r²SCAN gives the fcc Cu(111) / 15 atomic planes of Ta-terminated rock-salt TaN(111) / fcc Cu(111) junction (listed from the bottom up, matched at 13:9:13 surface cells, strained by up to 1.5%, each crystal's close-packed rows turned from the last one's by 14° then 14°, the two leads twinned) (remark: this method missed its lab check; an idealized interface) a W_adh (TaN/upper Cu) of 4.04 J m-2. r²SCAN gives the Σ19 (532)[-111] symmetric tilt grain boundary in fcc Al (remark: not checked against measurements) a W_sep of 1.55 J m-2. r2SCAN with a full core hole predicts that an O atom (neighbours Zn at 1.99 Å (which has 4 O), Ga at 2.03 Å (5 O), In at 2.13 Å (5 O), In at 2.15 Å (5 O)) in amorphous In-Ga-Zn oxide (In:Ga:Zn = 2:1:1) (defect-free, quenched sample 1, 1 eV broadening, energy scale calibrated to ZnO's measured peak) (remark: not checked against measurements; a learned potential made the glass) has an O K-edge absorption cross section at the 1st of 4 peaks of 1.17 Mb, an O K-edge XAS peak cross-section (peak 2 of 4) of 0.71 Mb, a peak absorption cross section σ_peak at the oxygen K edge (3rd peak out of 4) of 0.71 Mb and an O K-edge NEXAFS peak height (absolute cross section, 4th of 4 peaks) of 0.34 Mb. PBEsol gives zinc blende GaN with Mg on 12.5% of the cation sites and Ti on 12.5% of the cation sites (stress-free, one quasi-random Ga36Mg6Ti6N48 cell) (remark: the same calculation in HSE06 missed its lab check) a calculated VBM–CBM gap (counting any defect levels) of 1.92 eV. r²SCAN gives a substitutional Si impurity (Si_Ag) in Ag (#225) a ΔV_rel, 216-site supercell of -2.5 Å³, a shortest defect–Ag distance of 2.88 Å and a QTAIM charge of the Si defect atom of -0.01 e. RPBE//rev-vdW-DF2 predicts that the reaction cyclo[CH2CH2CHCHCH]* → CpH* + H* on Si-terminated HfSi(210) (axes b < c < a) has an intrinsic activation energy of the surface step, from the adsorbed reactant of 0.67 eV. r²SCAN gives Si3N4 (#176) (β-Si3N4-type structure, in compression along [10-10], other stresses relaxed) a strain energy at 0.8% compressive strain of 0.7 meV atom⁻¹, a strain energy at 2% compressive strain of 4.5 meV atom⁻¹, a strain energy at 4% compressive strain of 17.6 meV atom⁻¹, a strain energy at 6% compressive strain of 39.0 meV atom⁻¹, a strain energy at 8% compressive strain of 68.1 meV atom⁻¹ and a strain energy at 10% compressive strain of 104.2 meV atom⁻¹. a mean-field microkinetic model on rev-vdW-DF2 (worse than guessing on published processes) predicts that thermal-mode ALD Mo on Mo(321) (precursor: MoCl5, co-reactant: NH3) (doses: 10 Pa for 2 s then 100 Pa for 10 s, with 5 s purges) (remark: this model missed its lab check; every site acts as a step edge in the model; saturation is unsure, as dense layers rebuild the surface; no growth of Mo; that may be false, as this functional puts deposition too far uphill) has a net per-cycle Mo growth at 400 °C of -0.041 atoms/nm². ωB97X-D3(BJ) predicts that gaseous SiCl2(NHtBu) (name: (tert-butylamido)dichlorosilicon) has a zero point energy (ZPE) of 3.893 eV. B2GP-PLYP-D3(BJ)//ωB97X-D3(BJ) gives dissociative electron attachment to gas-phase MnBr(CO)4 producing MnBr(CO)3⁻ and CO (remark: not checked against measurements; the double hybrid and the other functionals disagree; spin-contaminated) a thermodynamic threshold energy at 0 K of -0.18 eV. B2GP-PLYP-D3(BJ)//ωB97X-D3(BJ) predicts that gaseous HfCpH (name: (cyclopentadienyl)hydridohafnium) (remark: not checked against measurements; spin-contaminated) has an E(neutral) − E(anion) at the anion's equilibrium geometry of 0.30 eV. B2GP-PLYP-D3(BJ)//ωB97X-D3(BJ) predicts that gaseous SCl2 (name: sulfur dichloride) has an IE_ad of 9.38 eV and an adiabatic electron affinity EA_ad of 2.10 eV. r2SCAN+rVV10 on r2SCAN geometries predicts that one impact of a neutral 25 eV He atom on bare W(100) slab (incident along the normal, on a line that passes 0.70 Å from W at the top and 1.64 Å from W 1.5 Å below the top, slab at 0 K, at the moment of the greatest force on the projectile) (remark: not checked against measurements; one trajectory, not a mean) has a potential energy V (zero for the slab at rest with the projectile far away) of 15.09 eV. RPBE//rev-vdW-DF2 gives PO on Rh(111) (remark: the same calculation in rev-vdW-DF2 missed its lab check) a reaction energy to form it from the gases H2O, PH3 and H2 of -1.67 eV. HSE06 on r2SCAN geometries gives an H atom (neighbours In at 1.84 Å (which has 4 O), In at 1.98 Å (5 O); nearest O at 2.58 and 2.65 Å) at an O vacancy holding one H (charge +1; as H on metal; the missing O was bonded to 2 In, 1 Ga and 1 Zn; nearest metals In at 2.0 Å, In at 2.2 Å, Zn at 2.5 Å, Ga at 2.8 Å and Zn at 3.6 Å) in amorphous InGaZnO_x (In/Ga/Zn molar ratio 5/1/3) (remark: such values missed their lab check, which had only other elements; a learned potential made the glass; the structure isn't a minimum in HSE06) a ²H quadrupole coupling constant C_Q of 0.068 MHz and an EFG tensor asymmetry of 0.07. one-shot HSE06 on r2SCAN+rVV10 orbitals and geometries gives a substrate-free HfO2 film 6 cation layers thick, cut parallel to the (010) plane of the monoclinic P21/c crystal (with 1 H2O taken up on each face per 26 Å² cell) (remark: this method missed its lab check; sensitive to the arrangement of H; the k-mesh can miss a band edge) an IP (bulk VBM, higher-vacuum-level side) of 7.85 eV and an ionisation energy I from bulk E_v at the face with lower E_vac of 7.55 eV.